{"compound": "K3MgCdBiO6", "space_group": "C2", "method": "MS1", "conduction-band effective mass [mₑ]": 0.43}
{"compound": "LiZrRuBi", "space_group": "F-43m", "method": "HSE06 hybrid DFT", "conduction-band effective mass [mₑ]": 0.57}
{"compound": "Sr2CaO3", "space_group": "P-3m1, #164", "method": "OFR2", "conduction-band effective mass [mₑ]": 0.52}
{"compound": "Cs2NaInBr4", "space_group": "P2/m", "method": "TASK", "conduction-band effective mass [mₑ]": 0.79}
{"compound": "YHfSbO6", "space_group": "P312, #149", "method": "TASK", "conduction-band effective mass [mₑ]": 0.64}
{"compound": "MgZnGeSe3S", "space_group": "P1, #1", "method": "WC", "conduction-band effective mass [mₑ]": 0.17}
{"compound": "Hf4Au4In3Ga", "space_group": "P-43m", "method": "HSE12", "conduction-band effective mass [mₑ]": 0.31}
{"compound": "CsNaSn2O3", "space_group": "C2, #5", "method": "r2SCAN meta-GGA", "conduction-band effective mass [mₑ]": 0.71}
{"compound": "CsK2Co3Se6", "space_group": "C2/m, #12", "method": "DFT-LDA", "remark": "doubtful", "conduction-band effective mass [mₑ]": 0.29}
{"compound": "MoWO4Cl4", "space_group": "Pm, #6", "method": "rVV10", "remark": "doubtful", "conduction-band effective mass [mₑ]": 1.17}
{"compound": "Rb2SrSnPbSe4", "space_group": "Cm, #8", "method": "r2SCAN meta-GGA", "conduction-band effective mass [mₑ]": 0.35}
{"compound": "KAgBr2", "space_group": "P4/nmm, #129", "method": "r²SCAN+D3(BJ)-ATM", "conduction-band effective mass [mₑ]": 0.31}